crystal & symmetry & case & method & remark & result \\
\hline
Mn2CoNi & P4/mmm & (110) surface, 6.1 Å film & DFT-LDA & - & density of states within about 0.2 eV of the Fermi energy 1.118 states/eV per atom; spin polarization near E$_F$ 20.42 %; largest single-site spin moment (m$_{max}$) 3.769 Bohr magnetons \\
InGaAlAs3 & - & (11-20) film, about 8 Å thick (on the ordered crystal's own axes), with Sb for the outermost As & PBE+D3 & - & ionization potential 4.94 eV \\
β-Ga2Se3 & Cc & neutral Ga vacancy (site 2 of 2), 30-atom cell & DFT-LDA & - & M$_{tot}$ per cell 0.965 Bohr magnetons; largest single-site spin moment (m$_{max}$) 0.320 Bohr magnetons \\
delta-WN & P-6m2 & (11-20) surface, 8.6 Å film & PET-OMAD-S (machine-learned potential) & - & surface energy per unit area 1.88 J/m2 \\
GeSiCSn & R3m & - & SevenNet-0 (machine-learned potential) & - & E$_{form}$ 0.40 eV per atom \\
Ca2AuAs & Immm & Na substituting for Ca, under -3% of biaxial strain in the (110) plane (on the ordered crystal's own axes), 6.25% Na & DFT (PBEsol) & - & a 4.904 Å; b-axis lattice constant 5.129 Å; c 6.936 Å; average bond length at the dopant site (14 nearest neighbors) 3.243 Å; relative change in volume per atom -0.464 % \\
HgBrI & No. 115 & tellurium dopant on a bromine site, 12.5% Te-doped & DFT-LDA & doubtful: the moment doesn't fit the electron count, so bands are partly filled on this k-mesh & M$_{tot}$ per cell 0.622 Bohr magnetons; largest single-site spin moment (m$_{max}$) 0.181 Bohr magnetons \\
(10$\bar{1}$0)-oriented wurtzite BP surface & No. 186 & slab thickness = 11.1 Å & RPBE & - & ionization potential 4.96 eV \\
ZrN & - & (10$\bar{1}$0)-oriented film, thickness ~8 Å, As replacing the outermost N atoms & DFT-LDA & - & electron work function 5.05 eV \\
Hf$_2$Zr$_2$S$_4$Te$_3$Se & - & two-dimensional (2D) nanosheet & PET-MAD-S 1.6 (machine-learned potential) & - & E$_{form}$ -1.47 eV per atom \\
In$_2$SbAs & No. 115 & magnesium dopant on an indium site, sublattice concentration 1/16 & PET-OMAD-S (machine-learned potential) & - & substitutional energy -0.14 eV \\
CdCl$_2$ & No. 115 & two-dimensional (2D) nanosheet, 1 layer thick & DFT-LDA & - & E$_{form}$ -1.13 eV per atom \\